DFT results

Formula, Symmetry, Theory, Result
KLi2P, Pmmn, G0W0 with the Wannier-Mott model (from r2SCAN), energy of the lowest direct exciton by G0W0 and the Bethe-Salpeter equation 2.10 eV
alpha-TiNBr, Pmmn, G0W0 with the Wannier-Mott model (from r2SCAN), energy of the lowest direct exciton by G0W0 and the Bethe-Salpeter equation 1.46 eV
olivine-type Mg2SiS4, -, G0W0 with the Wannier-Mott model (from r2SCAN), energy of the lowest direct exciton by G0W0 and the Bethe-Salpeter equation 4.74 eV
Ba2NH, R-3m, G0W0 with the Bethe-Salpeter equation (from r2SCAN), energy of the lowest direct exciton by G0W0 and the Bethe-Salpeter equation 1.91 eV; calculated binding energy of the exciton that the optical gap counts 0.43 eV